Calculations on InPtSc [Pnma] with r2SCAN meta-GGA yield a mean Bader charge on scandium atoms of 1.63 e, a mean Bader charge on platinum atoms of -1.87 e and a mean Bader charge on indium atoms of 0.24 e.

Calculations on Al2Ba2Sb3 [C2/m] with r2SCAN+rVV10 yield a G-modulus of 14.6 GPa, a Young's modulus of 38.5 GPa, a Poisson's ratio (μ) of 0.32, a ρ_calc of 4.97 g cm⁻³, a hydrostatic bulk modulus of 35.7 GPa and an A^U of 1.8.

With r2SCAN+rVV10 shifted to the HSE06 gap, we obtain for C21H21OP [R3] a direct absorption onset at α = 1 μm⁻¹ of 5.14 eV, a calculated absorption edge offset above Eg of 0.12 eV, a direct absorption onset at α = 10 μm⁻¹ of 5.21 eV, an α_direct at λ = 589 nm of 0.00 per μm and a theoretical maximum power conversion efficiency of a 0.5 μm thick solar cell from direct absorption of 0.0 %.

With r2SCAN meta-GGA, we obtain for CrMn [Imma] (remark: may be wrong, to judge by measurements) an avg. spin mag. moment per Cr (own + induced) of 3.29 Bohr magnetons and an avg. spin mag. moment per Mn (own + induced) of 3.71 Bohr magnetons.

Calculations on CoTa4Zn [P4/mcc] with r2SCAN meta-GGA yield a G-modulus of 99.7 GPa, a Young's modulus of 258 GPa, a Poisson's ratio (μ) of 0.29, a ρ_calc of 14.7 g cm⁻³, a hydrostatic bulk modulus of 208 GPa and an A^U of 0.11.

With r2SCAN meta-GGA, we obtain for Al3Au2Hf2PtZr [Amm2] a bulk modulus of 158 GPa.

Calculations on ordered In0.875Ga0.125P [F-43m] with r2SCAN+rVV10 yield a stiffness matrix element C11 of 103 GPa, a stiffness matrix element C12 of 56.9 GPa and a stiffness matrix element C44 of 47.7 GPa.

With r2SCAN+rVV10, we obtain for C16H16N2S2 [P-1] an energy above hull (E_hull) of 161 meV per atom, a cohesive energy per atom of 4.93 eV atom⁻¹ and a ρ_calc of 1.35 g cm⁻³.